First-principles data

Formula; Symmetry; System; Method; Remark; Result
amorphous SiO2 with 4.1 OH per nm²; -; "bis(cyclopentadienyl)ruthenium adsorbed on a full inhibitor layer of butylphosphonic acid (bound by BuPO3H2 + OH* → PC4H10O3* + H2O; 3.4 per nm²), less one molecule per cell,, 1.45 nm² cell"; r²SCAN+rVV10; "one patch of a glass that a learned potential made; the slab has a lower form"; "shortest H–O distance between the molecule and an inhibitor (H in the molecule, O in the inhibitor) 2.22 angstrom; vertical position of the precursor's Ru atom relative to the topmost non-hydrogen atom of the unperturbed layer, positive above -2.0 angstrom; sum of the Bader net atomic charges over the adsorbed molecule 0.02 e"
gaseous IrO2Cl; -; name: chlorodioxoiridium; ωB97X-D3(BJ); -; "harmonic frequency 1 of 6 (lowest to highest) 175 cm-1; harmonic frequency 2 of 6 (lowest to highest) 224 cm-1; harmonic frequency 3 of 6 (lowest to highest) 286 cm-1; harmonic frequency 4 of 6 (lowest to highest) 426 cm-1; harmonic frequency 5 of 6 (lowest to highest) 1044 cm-1; harmonic frequency 6 of 6 (lowest to highest) 1104 cm-1"
aqueous H₂O₂/H₃O⁺ oxidation of the In-As bond in the InAs model cluster In(OH)₂(H₂O)-AsH₂; -; 3 further explicit waters, etchant at 1 mol/L, its parts already together, multistep oxidation; LC-ωPBE-D3(BJ)/SMD//B3LYP-D4; "this method missed its lab check; B3LYP-D4 and ωB97M-V disagree, so the saddle may be misplaced; the metal has fewer neighbors than in many solids, so may react far more easily than its film; the metal may hold too few waters; ωB97M-V's barriers on metals are below measured ones"; "maximum Gibbs energy rise from the reactants or any on- or off-path minimum to a later transition state at 25 °C 138.4 kJ/mol; log10 of the per-bond transition state theory rate in s⁻¹ at 25 °C with 1 M preformed etchant complex -11.4"
interstitial H near the Si(001)/Al₂O₃ interface; -; 0.2 Å into the Si from interface 2, the lower (001) face of Si against Al2O3, bonded to 1 O at charge +1, bonded to 1 Si at charge -1; TASK; "one site in one model; shallow levels aren't counted"; charge state stable for all Fermi levels in the Si band gap -1 e
freestanding (011)-oriented Hf₀.₅Zr₀.₅O₂ thin film 8 cation layers thick, cut from the ferroelectric orthorhombic Pca2_1 phase; -; polar axis c, Hf and Zr in alternate planes, 1×2 cell, with 3 × (OH⁻ added on the positive face and H⁺ added on the negative face) per 75 Å² cell; r²SCAN+rVV10; "not checked against measurements; includes the effect of the field from its faces' net charge; it may have no barrier to the lower form; only metastable"; "surface excess energy per unit area relative to the parent crystal and gaseous H₂O at 0 K, averaged over both sides 1.224 J m-2; energy above the monoclinic bulk (space group P21/c), with H₂O referenced to the free molecule at 0 K 396.6 meV per cation; E_rel with respect to the lowest minimum located for this film 20 meV per cation"
the reaction Ru(C2H5)Cp(CO)2(g) + 5/2 N2H4(g) → Ru(s) + C2H4(g) + 5 HCN(g) + 2 CO(g) + 11/2 H2(g); -; -; ωB97M-V with measured sublimation enthalpies; this method missed its lab check; ΔH_rxn(298 K) 5.12 eV
a-InGaZnO₄ (low density, 5.24 g/cc); -; "O atom (bonded to 2 In, 1 Ga and 1 Zn; 2.65 Å from the defect) at interstitial H (charge -1; as H on metal; nearest metals Ga at 1.6 Å, Ga at 2.5 Å, In at 2.7 Å, Ga at 3.2 Å and Ga at 3.8 Å)"; r2SCAN; "such values missed their lab check; a learned potential made the glass; usually not the lowest form at this charge"; "¹⁷O quadrupolar coupling constant C_Q 2.44 MHz; electric-field-gradient (EFG) asymmetry η 0.19"
tetragonal Os₂Al₃; I4/mmm; r2SCAN structure; HSE06 + Boltzmann transport with a constant relaxation time; "the same calculation in r2SCAN missed its lab check on Hall coefficients for a constant mean free path; so anisotropic that a polycrystal's value can lie far from the mean"; "ordinary Hall effect (OHE) coefficient in a weak a-axis magnetic field at 295 K (negative for electrons) 2.64 ×10⁻¹⁰ m³/C; R_H (ordinary, B → 0, B ∥ c, T = 295 K, negative if electron-like) 4.87 ×10⁻¹⁰ m³/C; directional mean of the ordinary Hall coefficient for ω_cτ ≪ 1 at 295 K (R_H < 0 for electrons) 3.39 ×10⁻¹⁰ m³/C"
2,2,6,6-tetramethyl-3,5-heptanedione (enol) adsorbed on amorphous Si3N4 with 4.3 NH2 and 4.3 NH per nm²; -; coverage 0.43 per nm², intact; rev-vdW-DF2//r²SCAN+rVV10; "not checked against measurements; one small patch, and a learned potential made the glass; the surface is metastable, as it has a lower form; at best metastable, as a reacted form is lower in r2SCAN+rVV10"; adsorbate binding energy E_b (more negative = stronger binding) -0.74 eV
gaseous IrH(PF3)4; -; 10 Pa in 100 Pa of N2; unimolecular rate theory on ωB97M-V//PBE0-D3(BJ); this method missed its lab check on main-group rates; "decadic logarithm of the maximum total rate coefficient for single-step unimolecular decomposition in s⁻¹ at 100 °C -3.2; decadic logarithm of the maximum total rate coefficient for single-step unimolecular decomposition in s⁻¹ at 200 °C 1.8; decadic logarithm of the maximum total rate coefficient for single-step unimolecular decomposition in s⁻¹ at 300 °C 5.0; decadic logarithm of the maximum total rate coefficient for single-step unimolecular decomposition in s⁻¹ at 400 °C 6.4; temperature for an upper-limit total one-step unimolecular decomposition rate of 0.01 s⁻¹ 120 °C"
loss of one H atom from adsorbed BH₃ to the Mo(110) surface, leaving BH₂* and H*, at a fluorine precoverage of 10.7 atoms per nm²; -; 1.12 nm² cell; r²SCAN+rVV10//rev-vdW-DF2; "the same calculation in rev-vdW-DF2 missed its lab check on clean surfaces' barriers; the layer has a lower arrangement that the search missed; the layer rearranges into a higher form than its reference, and a lower one may exist"; coverage-induced shift of the transition-state energy from its clean-surface value, both relative to the gas phase 0.24 eV
amorphous 1:1:2 indium-gallium-zinc oxide; -; "O atom (neighbours Ga at 1.82 Å (which has 4 O), Ga at 1.85 Å (3 O), Zn at 1.97 Å (4 O); 3.39 Å from the defect) at an O vacancy (charge +1; the missing O was bonded to 2 Ga and 1 Zn; nearest metals Ga at 1.9 Å, Zn at 2.6 Å, Ga at 2.9 Å, Zn at 3.1 Å and Zn at 3.2 Å)"; r2SCAN; "not checked against measurements; a learned potential made the glass; this form is never the stable one in HSE06"; "¹⁷O a_iso -68.4 MHz; principal ¹⁷O hyperfine coupling constant of smallest magnitude -56.7 MHz; intermediate-magnitude ¹⁷O A-tensor principal component -57.1 MHz; principal ¹⁷O HFCC (largest in magnitude) -91.4 MHz"
the gas-phase reaction TaCl4(NHiPr) → TaCl4(NH2) + propene; -; -; transition-state theory on ωB97M-V//PBE0-D3(BJ); not checked against measurements; "log10 of the high-pressure-limit rate constant in s⁻¹ at 200 °C -11.3; log10 of the high-pressure-limit rate constant in s⁻¹ at 300 °C -6.8; log10 of the high-pressure-limit rate constant in s⁻¹ at 400 °C -3.6"
Al(CH3)2Cp adsorbed on Al-terminated θ-CuAl2(001); -; -; detailed balance with unit sticking on rev-vdW-DF2; this method missed its lab check on binding energies; "log10 of the rate constant for desorption in s⁻¹ at 200 °C 9.2; log10 of the rate constant for desorption in s⁻¹ at 300 °C 11.0; log10 of the rate constant for desorption in s⁻¹ at 400 °C 12.3"
a-Al₂O₃ (7.2 OH/nm²); -; "reaction [C5H7O2]* + Mo(MeCp)(CO)2(NO) → [C5H7O2]Mo(MeCp)(CO)(NO)* + CO (Mo(MeCp)(CO)2(NO) = dicarbonyl(methylcyclopentadienyl)(nitrosyl)molybdenum) at a full inhibitor layer of acetylacetone (enol) (bound by Hacac + OH* → C5H7O2* + H2O; 3.6 per nm²), 1.11 nm² cell"; rev-vdW-DF2//r²SCAN+rVV10; "not checked against measurements; an unconfirmed saddle; one patch of a glass that a learned potential made; the slab has a lower form"; "transition-state energy relative to the separated reactants 1.12 eV; E_TS − E_IS, with the adsorbed state as initial state (IS) 1.66 eV"
hydrogenated amorphous silicon nitride (SiN:H) with 20% H (modelled as Si44N62H26); -; reaction Si-H + H2S → Si-SH + H2 of one molecule with one Si-H bond, at one 1.47 Å bond picked as typical, with the attacked Si bonded to 1 H and 3 N, and the leaving H to 1 Si, in the product; r²SCAN+rVV10; the glass is a bond-switching model; Si(attacked)–S(molecule) distance 2.12 angstrom